* Al3 Mn2 Ni1 (P4/mmm), (101) facet, 8.0 Å film: HSE06 hybrid DFT (remark: doubtful: it includes the strain energy of another functional's geometry) surface energy 1.6 J/m²
* Pt1 Ti1 (Pnma), (100) facet, 10.1 Å film: r2SCAN meta-GGA (remark: doubtful: it includes the strain energy of another functional's geometry) surface energy 2.1 J/m²
* Al1 Si1 Sr1 Zn2 (I4mm), (100) facet, 10.6 Å film: PET-MAD-S 1.6 (machine-learned potential) surface energy 1.0 J/m²
* Mo1 Pd1 Ta2 (P4/mmm), (110) facet, 6.9 Å film: r2SCAN meta-GGA surface energy 2.4 J/m²
* Cl4 Pa1 (I41/amd), (001) facet, 7.5 Å film: r2SCAN meta-GGA (remark: doubtful: it includes the strain energy of another functional's geometry) surface energy 0.1 J/m²
* Hf1 Nb1 O8 Ti2 (Cmmm), (010) facet, 10.0 Å film: AM05 (remark: doubtful: it includes the strain energy of another functional's geometry) surface energy 0.7 J/m²
* Rh2 Sr1 (P63/mmc), (10-10) facet, 4.7 Å film: DFT-LDA (remark: doubtful: it includes the strain energy of another functional's geometry) surface energy 1.6 J/m²
* Ag2 Ge1 S2 Se1 (Cmc21), (100) facet, 5.9 Å film: DFT (PBEsol) surface energy 0.2 J/m²
* Au4 Pt1 Sc5 (P4/mmm), (101) facet, 13.2 Å film: r2SCAN+SOC (remark: doubtful: it includes the strain energy of another functional's geometry) surface energy 1.5 J/m²
* Ge1 O4 Zr1 (I41/amd), (110) facet, 9.5 Å film: r2SCAN meta-GGA surface energy 1.3 J/m²
* IrCo2Al (P4/mmm), (110) surface, 9.2 Å film: MS-PBEl (remark: doubtful: it includes the strain energy of another functional's geometry) surface energy 2.1 J/m²
* Bi1 O8 Sb1 Sc2 (Cmmm), (010) facet, 3.5 Å film: HSE06 hybrid DFT surface energy 1.0 J/m²
* ordered Zr0.5Ti0.5Pd (P4/mmm), (110) facet, 10.8 Å film: DFT (PBEsol) surface energy 1.7 J/m²
* Ag2 Co1 Cu1 (R3m), (11-20) facet, 8.1 Å film: r2SCAN+rVV10 (remark: doubtful: it includes the strain energy of another functional's geometry) surface energy 1.4 J/m²
* CuCdAlTe3 (Cm), (010) surface, 6.5 Å film: r2SCAN meta-GGA surface energy 0.3 J/m²
* Ga3 Ge2 Mg3 Pt1 (P-62m), (10-10) facet, 5.8 Å film: MACE-MPA-0 (machine-learned potential) surface energy 0.7 J/m²
* Al2 Ga1 P1 Sb2 (Cm), (010) facet, 10.5 Å film: PET-OMAD-S+D3(BJ) (machine-learned potential) surface energy 0.9 J/m²
* YCo2Ge2 (P4/nmm), (100) surface, 8.0 Å film: DFT (PBEsol) surface energy 1.6 J/m²
* Tl2HgSnTe4 (I-42m), (100) surface, 16.8 Å film: r2SCAN meta-GGA surface energy 0.2 J/m²
* Al1 Lu1 Pt1 (Pnma), (010) facet, 8.7 Å film: r2SCAN+SOC (remark: doubtful: it includes the strain energy of another functional's geometry) surface energy 1.7 J/m²
* C1 Hf1 N1 Ta1 (R-3m), (11-20) facet, 7.9 Å film: PET-MAD-S 1.6 (machine-learned potential) surface energy 3.2 J/m²
* F3 Ir1 (R-3c), (10-10) facet, 5.7 Å film: r2SCAN meta-GGA surface energy 1.6 J/m²
* Ir1 La1 Zn1 (P-6m2), (11-20) facet, 6.5 Å film: HSE06 hybrid DFT (remark: doubtful: it includes the strain energy of another functional's geometry) surface energy 1.2 J/m²
* MgHg3Te4 (R3m), (11-20) surface, 9.2 Å film: PBEsol+D3(BJ) (remark: doubtful: it includes the strain energy of another functional's geometry) surface energy 0.5 J/m²
* Al4 Ni1 Pt1 Ru2 (R-3m), (11-20) facet, 10.5 Å film: DFT (PBEsol) surface energy 2.0 J/m²
* Y2Pd6Sb3 (P-62m), (10-10) surface, 6.6 Å film: HSE06 hybrid DFT (remark: doubtful: it includes the strain energy of another functional's geometry) surface energy 1.1 J/m²
* Cu4 Si1 (I4/m), (110) facet, 11.9 Å film: DFT-LDA surface energy 2.5 J/m²
* BaRh2Sb (R-3m), (10-10) surface, 7.8 Å film: r2SCAN+rVV10 surface energy 1.3 J/m²
* Co2 Sc2 Si1 (Immm), (100) facet, 5.6 Å film: HSE06 hybrid DFT (remark: doubtful: it includes the strain energy of another functional's geometry) surface energy 1.8 J/m²
* Zr5AlPb2 (I4/mcm), (101) surface, 9.9 Å film: r2SCAN meta-GGA surface energy 1.6 J/m²
* Zr4TiC5 (I4/mmm), (110) surface, 6.9 Å film: PET-OMat-S (machine-learned potential) surface energy 1.5 J/m²
* Cd1 Sb2 Sr2 (Cmc21), (110) facet, 9.1 Å film: HSE06 hybrid DFT surface energy 0.7 J/m²